DFT results

## atomic N adsorbed on Si-terminated PtSi(011) (axes b < a < c)
RPBE//rev-vdW-DF2 results
remark: the same calculation in rev-vdW-DF2 missed its lab check; the surface itself rearranges
E_form using NH3 gas and H2 gas as references: 1.76 eV

## a-In-Zn-O (cation ratio In:Zn = 1:3), O atom (neighbours Zn at 1.95 Å (which has 5 O), Zn at 1.96 Å (4 O), Zn at 1.97 Å (5 O), Zn at 1.97 Å (4 O)), defect-free quenched configuration #2, spectral broadening 1 eV, measured ZnO peak used as the energy calibration standard
r2SCAN with a full core hole results
remark: such values missed their lab check; a learned potential made the glass
O K-edge onset energy (σ = 0.25 Mb): 532.26 eV
centre of gravity of the oxygen K-edge X-ray absorption spectrum over 528–548 eV: 538.75 eV
O K-edge NEXAFS peak position (1st of 3): 534.8 eV
O K-edge absorption peak energy (2nd of 3 peaks): 537.3 eV
O K-edge absorption peak energy (3rd of 3 peaks): 543.7 eV

## pristine Cu(111), reaction RuCp2 → C10H9Ru* + H* (by C-H scission; RuCp2 = bis(cyclopentadienyl)ruthenium) at a full inhibitor layer of butylphosphonic acid (bound by BuPO3H2 → PC4H10O3* + ½ H2; 5.4 per nm²), surface cell area 1.48 nm²
r2SCAN+rVV10 results
remark: not checked against measurements; a surface atom is drawn up, over an unknown barrier; an inhibitor lifts off the surface, over an unknown barrier; from a constrained structure, not a true saddle; includes a rearrangement of the surface; the inhibitors move aside, over an unknown barrier
transition-state energy relative to the separated reactants: 3.94 eV
activation barrier relative to the adsorbed state: 4.39 eV
ΔETS = ETS(with inhibitor) − ETS(without inhibitor), best site on each surface: 3.72 eV

## aqueous conversion of [Zn(C6H5O3)(H2O)4]⁺ (octahedral, singlet, ligand bound by 1 carbonyl O and 1 phenolic O) to [Zn(C6H5O3)(H2O)2]⁺ (tetrahedral, singlet, ligand bound by 1 carbonyl O and 1 phenolic O), balanced by liquid water; ligand, in any protonation state: maltolate
ωB97M-V/SMD//B3LYP-D4 with no outer waters results
remark: not checked against measurements
standard Gibbs energy change (ΔG°, 25 °C): 19.4 kJ/mol

## B-Ta2O5 in C2/c, Na on Ta's site
r2SCAN meta-GGA results
remark: this charge state isn't settled
QTAIM charge of the Na atom with the defect in the +4 charge state: 0.91 e
QTAIM charge of the Na atom with the defect in the 0 charge state: 0.88 e
QTAIM charge of the Na atom with the defect in the -1 charge state: 0.87 e
QTAIM charge of the Na atom with the defect in the -4 charge state: 0.87 e

## amorphous Si3N4 with 4.3 NH2 and 4.3 NH per nm², Si2H6 adsorbed, 1.16 nm² cell
optB88-vdW//r2SCAN+rVV10 results
remark: not checked against measurements; one patch of a glass that a learned potential made; the slab has a lower form
energy of molecular adsorption, with negative values meaning bound: -0.60 eV

## wurtzite AlN with Mg on 4.17% of the cation sites and Sn on 4.17% of the cation sites, stress-free, one quasi-random Al44Mg2Sn2N48 cell, single domain
r2SCAN+rVV10 results
remark: not checked against measurements
piezoelectric stress coefficient e33: 1.54 C/m²
piezoelectric stress coefficient e31: -0.61 C/m²
piezoelectric stress coefficient e15: -0.34 C/m²
effective piezoelectric stress coefficient e31,f of a clamped film: -1.06 C/m²

## amorphous mixed oxide of indium, gallium and zinc in the atomic proportions 1:4:1, O atom (bonded to 3 Ga; 3.17 Å from the defect) at interstitial H (charge +1; as a hydroxyl; nearest metals In at 2.4 Å, Ga at 2.5 Å, Ga at 2.6 Å, Ga at 2.8 Å and Ga at 3.0 Å)
r2SCAN meta-GGA results
remark: such values missed their lab check; a learned potential made the glass
¹⁷O quadrupolar coupling constant C_Q: 5.88 MHz
electric-field-gradient (EFG) asymmetry η: 0.27

## pristine NiSi(010) (Pnma, b < a, c), etch step CCl4(g) → CCl2 (on 2 Ni) + 2 Cl (each on 1 Si), where the CCl2 is held only through its Cl, with no bond from its C to the surface (CCl4 breaking its C-Cl bond), 1.13 nm² supercell
rev-vdW-DF2//r2SCAN+rVV10 results
remark: not checked against measurements; the surface is metastable, as it has a lower form
Ea from the adsorbed state: 0.12 eV
transition-state energy relative to the separated reactants: -0.50 eV
Ea,overall (largest rise from any state to a later one): 0.12 eV

## gas-phase reaction [SrBr2]2 → 2 SrBr2
CCSD(T)//PBE0-D3(BJ) results
remark: not checked against measurements
enthalpy of dissociation at 298 K: 237.0 kJ/mol

## amorphous WO3 with 4.1 OH per nm² (a model of tungsten's native oxide), reaction [C5H13O2Si]* + Ru(tmm)(CO)3 → [C5H13O2Si]Ru(tmm)(CO)2* + CO (Ru(tmm)(CO)3 = tricarbonyl(trimethylenemethane)ruthenium) at a full inhibitor layer of trimethoxy(propyl)silane (bound by Si(nPr)(OMe)3 + H* → SiC5H13O2* + CH4O; 2.0 per nm²), 1.46 nm² cell
HSE06-D3(BJ)//r2SCAN+rVV10 results
remark: not checked against measurements; one patch of a glass that a learned potential made
reaction energy from the separated reactants to the adsorbed products: 0.87 eV
overall energy change of reaction from isolated reactants to isolated products: 1.10 eV

## cristobalite-like GeSe2 in I-42d, Sb_Se, atoms exchanged with reservoirs of the pure elements
HSE06 hybrid DFT results
remark: not checked against measurements
formation energy with the Fermi level at midgap: 1.46 eV
favoured charge state with the Fermi energy at the middle of the band gap: 0.00 e
formation energy in the +1 charge state with the Fermi level at the valence band maximum: 0.62 eV
formation energy in the 0 charge state with the Fermi level at the valence band maximum: 1.46 eV
formation energy in the -1 charge state with the Fermi level at the valence band maximum: 3.14 eV

## melt-quenched amorphous InGaZnO4 (quench rate 270 K/ps), O atom (bonded to 2 In, 1 Ga and 1 Zn; 2.78 Å from the defect) at an O vacancy holding one H (charge -1; as H on metal; the missing O was bonded to 1 In and 3 Zn; nearest metals In at 1.6 Å, In at 1.8 Å, Zn at 2.0 Å, Zn at 3.6 Å and In at 3.9 Å)
HSE06 on r2SCAN geometries results
remark: such values missed their lab check; a learned potential made the glass; metals trap two of the electrons, and in HSE06 such forms are almost never as stable as charge +1; includes a lasting rearrangement of the glass; the sign means little, as η is near 1
¹⁷O quadrupolar coupling constant C_Q: -3.49 MHz

## Σ55 (9-52)[11-2] symmetric tilt grain boundary in bcc Ta
PBEsol + Landauer transport results
remark: the same calculation in r2SCAN missed its lab check; may depend on the cell's size
Sharvin-corrected specific resistance: 1.08 fΩ m²
mean electron reflectance: 65.7 %
Landauer conductance per unit cross-sectional area: 0.6105 ×10¹⁵ S/m²

## an O vacancy near the interface of amorphous ZrO2 on amorphous Al2O3, 0.5 Å into the amorphous Al2O3 from interface 2, at a site bonded to 2 Al + 1 Zr, Fermi level at the VBM of amorphous ZrO2, against O2 molecules
HSE06 hybrid DFT results
remark: one site in one model; a nearby site is lower; a lower state of another sort isn't counted; a lower structure may be missing; not checked against measurements
ΔHf (q = +2): -0.60 eV

## monoclinic ZrO2 in P21/c, Cl on O's site, charge 0, spin 1/2, on the O site with 3 Zr at a mean 2.09 Å, about C1 symmetry, nucleus: Cl with 3 Zr at 2.44 to 2.60 Å and 3 O at 2.64 to 2.71 Å, part of the defect, 2.44 Å from the atom with the most spin
HSE06 hybrid DFT results
³⁵Cl nuclear quadrupole coupling constant e²qQ/h: 10.1 MHz
EFG asymmetry (Vxx − Vyy)/Vzz: 0.87
∫(ρ↑ − ρ↓) dV over the atom's Voronoi cell: 0.015 electrons
p-projected spin magnetization within the atom's PAW sphere: -0.003 electrons
Nd↑ − Nd↓ in the atom's PAW sphere: 0.004 electrons

## 4H-SiC, Cl_C–H_i complex, 4H polytype, charge -1, spin 1/2, on the hexagonal site of C, about C1 symmetry, nucleus: Cl with 3 Si at 2.15 to 2.47 Å, part of the defect, 2.47 Å from the atom with the most spin
HSE06 hybrid DFT results
remark: the isotropic part lacks core polarization; in a test radical the isotropic part was over 25% off the all-electron value
³⁵Cl isotropic HFCC: 19.3 MHz
A_aniso(³⁵Cl) (A∥ = A_iso + 2A_aniso): 2.75 MHz

## HfO2:Y (6.25 cat%) in the monoclinic P21/c phase with compensating V_O on 1.56% of sites, epitaxially strained to the (111) plane of the polar phase at +3% biaxial strain, in its own lowest-energy orientation, single Hf30Y2O63 SQS
r2SCAN meta-GGA results
remark: not checked against measurements
min(apc, bpc, cpc): 4.997 Å
intermediate pseudocubic lattice constant: 5.166 Å
length of the longest pseudocubic cell edge: 5.340 Å

## monoclinic Ga2O3 in C2/m, monoclinic β-gallia structure with a > c > b and β = 104°, tensile loading in the [100] direction, all other stresses zero
r2SCAN meta-GGA results
remark: on a k-mesh that may miss the band edges
calculated band gap at 0% tensile strain: 2.96 eV
calculated band gap at 1% tensile strain: 2.93 eV
calculated band gap at 2.5% tensile strain: 2.85 eV
calculated band gap at 5% tensile strain: 2.72 eV
calculated band gap at 7.5% tensile strain: 2.57 eV
calculated band gap at 8.8% tensile strain: 2.51 eV

## polar o-phase of Hf0.5Zr0.5O2 (Pca2₁), epitaxially strained to the (111) plane of the polar phase at -1% biaxial strain, in its own lowest-energy orientation, single Hf16Zr16O64 SQS
HSE06 on r2SCAN+rVV10 geometries results
remark: not checked against measurements
relative energy with respect to the ferroelectric Pca2_1 film: 0.0 meV per formula unit

## wurtzite Ga0.75Sc0.25N with Lu on 4.17% of the cation sites, stress-free, one quasi-random Ga34Sc12Lu2N48 cell, uniform polarization reversal through the layered hexagonal structure
DFT-LDA results
remark: the same calculation in r2SCAN+rVV10 missed its lab check; real films switch at far lower fields
intrinsic coercive field for forward switching, from the steepest slope of the energy path: 21.7 MV/cm
theoretical intrinsic coercivity from the steepest slope of the polarization-reversal path, backward: 21.6 MV/cm

## (101)-oriented α-cristobalite SiO2 with 4.9 single surface silanol groups per square nanometer, etch step (*O)3Sn(OH) + HF(g) → (*O)3SnF + H2O(g) (HF replacing OH; Sn in place of the reacting Si atom), cell area 1.63 nm²
r2SCAN+rVV10 results
remark: not checked against measurements
relative energy of the separated products (separated reactants = 0): -0.10 eV
ΔE_rxn from isolated reactants to adsorbed products (before desorption): -0.84 eV
desorption energy E_des of the volatile product: 0.74 eV

## atomic Cl adsorbed on bare α-Al2O3(0001), adsorbate surface density 0.73 × 10¹⁸ m⁻²
r2SCAN+rVV10 results
remark: the gap nearly closes, so it's sensitive to the cell and method
deformation energy of the surface: 1.40 eV
interaction energy of the deformed adsorbate and surface: -3.30 eV
non-local van der Waals contribution to the adsorption energy: -0.09 eV
zero-point energy change upon adsorption (ΔZPE): 0.03 eV
maximum adsorbate vibrational wavenumber (harmonic approximation): 545 cm⁻¹

## wurtzite GaN in P63mc, Sn on Ga's site next to interstitial N, charge 0, atom: Ga with 5 N at 1.94 to 2.00 Å, 2.0 Å from the defect
HSE06 ΔSCF on r2SCAN geometries results
remark: such values missed their lab check, which had only other elements
Ga 2p XPS chemical shift relative to the defect-free host: -0.33 eV

## aqueous cleavage of the Si-O bond of Si(C2H5)(OH)2-OSiH3 (a cluster model of a low-k film or a silane's monolayer) by OH⁻, 3 additional explicit water molecules, 1 M etchant, associative mechanism
ωB97M-V/C-PCM//B3LYP-D4 results
remark: this method missed its lab check
Δ‡G at 25 °C (greatest increase from the reactants or any preceding local minimum): 60.4 kJ/mol
log10 of the pseudo-first-order Eyring rate constant per bond in s⁻¹ at 25 °C and 1 mol/L etchant: 2.2

## transition state of the gas-phase ligand exchange SiH(N(CH3)2)3 + AlH3 → SiH2(N(CH3)2)2 + AlH2(N(CH3)2), on the singlet potential energy surface
ωB97X-D3(BJ) results
length of the breaking Si–N bond: 1.88 Å
Mayer bond order of the scissile silicon–nitrogen bond: 0.74
length of the breaking Al–H bond: 1.76 Å
Mayer bond order of the scissile aluminum–hydrogen bond: 0.44
length of the developing silicon–hydrogen bond: 1.70 Å
forming-bond Si-H Mayer BO: 0.40

## non-defect Zn-O bond near the interface of a-InGa3Zn2O8 covered by a-Al2O3, 1.6 Å into the amorphous InGa3Zn2O8 from interface 1, total charge 0, reaction: Zn-O + H2 → Zn-H + H-O
r2SCAN+rVV10 results
remark: one path at one site in one model; not checked against measurements
activation energy of the forward reaction: 0.46 eV
reverse activation energy: 0.23 eV
reaction energy, ΔE: 0.23 eV

## a-HfO2 on a-InGaZnO4, Zn atom (bonded to 5 O at 1.92 to 2.23 Å; 0.3 Å into the amorphous InGaZnO4 from the interface) in a stack
HSE06 hybrid DFT results
remark: one small model of the interface
q_Zn (IAO, ground state): 1.53 e

## gas-phase reaction ZrCl3(StBu) → ZrCl3(SH) + Me2C=CH2
PBE0-D3(BJ) results
modulus of the imaginary harmonic frequency of the transition structure: 482 cm⁻¹
interatomic distance between carbon and hydrogen in the transition state, for the bond that breaks: 1.157 Å
interatomic distance between sulfur and carbon in the transition state, for the bond that breaks: 3.107 Å
S-H distance of the forming bond at the TS: 2.181 Å

## orthorhombic TiSi2 in Fddd, vacancy-mediated magnesium diffusion, Si sublattice, paired with V_Si, lattice parameters a < b < c, rich limits at the elemental references or the onset of spontaneous vacancy formation, other compounds not considered
optB86b-vdW on r2SCAN geometries results
remark: the same calculation in r2SCAN missed its lab check; diffusion in real samples may be far faster
activation energy for diffusion including vacancy formation in the titanium-rich limit: 2.31 eV
activation energy for diffusion including vacancy formation in the silicon-rich limit: 3.13 eV

## bare TiN(100), reaction Ru(EtCp)2 → C14H17Ru* + H* (by C-H scission, on the surface's metal atoms; Ru(EtCp)2 = bis(ethylcyclopentadienyl)ruthenium) at a full inhibitor layer of butanethiol (bound by BuSH → C4H9S* + ½ H2; 5.6 per nm²), 1.78 nm² cell, gas at 10 Pa
transition-state theory on r2SCAN+rVV10 results
remark: not checked against measurements; from a constrained structure, not a true saddle; the inhibitors move aside, over an unknown barrier; the reference layer relaxed to a lower form; with estimated vibrations
base-10 logarithm of the reactive sticking coefficient, 250 °C: -40.5

## F_O in amorphous In-Ga-Zn-O (In:Ga:Zn = 2:1:1), O site originally coordinated by Ga (1.87 Å) and two In (2.05, 2.14 Å), EF at the CBM, referenced to ½F2 and ½O2
HSE06 hybrid DFT results
remark: a learned potential made the glass; not checked against measurements; one site in one model; includes a lasting rearrangement of the glass
charged-state formation energy (q = -1): 0.43 eV